At the DD-RSH-CAM level, Ce_{Ta} in ferroelectric LiTaO3 shows a nearest-neighbour Ce–O distance, charge state +3 of 2.09 Å, a Δr(Ce) from the lattice site, q = +3 of 0.19 Å, a nearest-neighbour Ce–O distance, charge state +1 of 2.07 Å, a Δr(Ce) from the lattice site, q = +1 of 0.15 Å, a nearest-neighbour Ce–O distance, charge state -1 of 2.12 Å and a Δr(Ce) from the lattice site, q = -1 of 0.03 Å.
At the DD-RSH-CAM level, Ce on W's site in WO3 (space group P21/c) shows a nearest-neighbour Ce–O distance, charge state -2 of 2.03 Å and a Δr(Ce) from the lattice site, q = -2 of 0.13 Å.